| Crystal | Method | Remark | Result |
|---|---|---|---|
| tetragonal CdSnP$_{2}$(110) on top of cubic GaAs(110) | r2SCAN+rVV10 | not checked against measurements | valence band lineup (CdSnP$_{2}$ measured from GaAs) -0.29 eV; conduction band lineup (CdSnP$_{2}$ measured from GaAs) -0.37 eV |
| Cc Ga2Se3(010) on P31c Si3N4(10-10) | r2SCAN+rVV10 with HSE06 band edges | - | valence band lineup (Ga$_{2}$Se$_{3}$ measured from Si$_{3}$N$_{4}$) 1.85 eV; conduction band lineup (Ga$_{2}$Se$_{3}$ measured from Si$_{3}$N$_{4}$) -2.23 eV |